Computed values

A Ta atom occupying a Zr lattice site next to an Y atom occupying a Zr lattice site in monoclinic O2Zr (P21/c, No. 14) (charge -1, spin 1/2, about C1 symmetry, nucleus: Zr with 7 O at 2.07 to 2.26 Å, 3.46 Å from the atom with the most spin) was studied in PBEsol on HSE06 geometries (remark: hardly checked against measurements for such a metal; the isotropic part is numerically unsure by about 3 MHz; the isotropic part lacks core polarization), where its ⁹¹Zr Fermi contact term A_iso equals -7.04 MHz.